Formula & Symmetry & Functional & Remark & Formation energy referenced to the R3m phases of Ga4BAs5 and Al4BAs5 [meV per atom] \\
\hline
rhombohedral Al1 As5 B1 Ga3 & R3m, rhombohedral & PET-OMat-S (machine-learned potential) & doubtful: the cell and its end members may not have kept one structure & 3.561 \\
rhombohedral Al5 As10 B2 Ga3 & R3m, rhombohedral & GFN1-xTB (tight binding) & doubtful: the cell and its end members may not have kept one structure & -15.74 \\